Simulation summary

With r²SCAN, we obtain for Pd5O8 [F-43m] a volume of 12.7 Å³ per atom. With vdW-DF2, we obtain for an Ag₂GeS₂Te(010) slab [Imm2] (5.9 Å thin film) an electron affinity of 5.02 eV. With TM, we obtain for a 2D sheet of Hf₆Zr₂Ti₂Se₁₉Cl a density of states within about 0.4 eV of the Fermi level of 0.283 states/eV per atom. Calculations on a neutral Ti vacancy (10-fold site) in Ti3Co5 [Pbam] (32-atom cell, Ti-rich) with PET-OMat-S (machine-learned potential) yield a formation energy of 2.83 eV. With GGA-PBEsol, we obtain for a substitutional Cd impurity at the Sn site (Cd_{Sn}) in TiCoSn [Pnma] (sublattice concentration 1/8) a substitution energy of 1.39 eV. With r²SCAN, we obtain for a neutral vacant Cr site (Va_{Cr}) in CrPt₆Au [P4/mmm] (supercell size: 32 atoms) (remark: doubtful) a net spin moment of the cell of 8.363 μB. With GGA-PBEsol, we obtain for a Co₃NiSiGe(100) slab [Pmn2₁] (7.4 Å thin film) a mean distance to the nearest neighbour of 2.308 Å, a distance between the film's outermost nuclei of 5.964 Å and a shortest distance between two atoms of 2.259 Å. Calculations on a MnFeNi₂(11-20) slab [R3m] (4.9 Å thin film) with r²SCAN yield a density of states within about 0.2 eV of the Fermi level of 0.691 states/eV per atom, a spin polarisation near the Fermi level of -46.38 % and a largest spin moment on one atom of 4.133 μB. Calculations on Zr substituting for Ru in RuAl2 [I4/mmm] (1 in 9) with r²SCAN yield a substitution energy of 3.55 eV. Calculations on a Pd₂SnP(010) slab [Pnma] (9.2 Å thin film) with r²SCAN yield a calculated band gap of 0.00 eV. Calculations on a γ-manganese(IV) oxide(001) slab [C2/m] (19.6 Å thin film) with GGA-PBEsol (remark: not the ground state) yield a net magnetic moment of 1.00 μB per atom. With HSE, we obtain for In₃B₂PAs₄ [Imm2] (remark: doubtful) a calculated band gap of 0.33 eV. Calculations on Ba2Mg2Sb2O [P63/mmc] with DD-RSH-CAM yield a calculated widest gap near the Fermi level of 1.428 eV and a calculated gap between filled and empty levels of 1.428 eV. Calculations on a 2D sheet of TaMoS₂Te₂ with r²SCAN (remark: doubtful) yield a work function of 4.96 eV. Calculations on a substitutional Ni impurity at the Fe site (Ni_{Fe}) in Fe₂O₃ (diiron trioxide) [R-3c] (sublattice concentration 1/16) with r²SCAN yield a density of states within about 0.4 eV of the Fermi level of 0.302 states/eV per atom, a spin polarisation near the Fermi level of -45.26 %, a net spin moment of the cell of 61.98 μB and a largest spin moment on one atom of 4.072 μB. With optB88-vdW, we obtain for W substituting for Ge in GeSe2 [I-42d] (1 in 10) (remark: doubtful: it includes the strain energy of another functional's geometry) a substitution energy of 1.01 eV.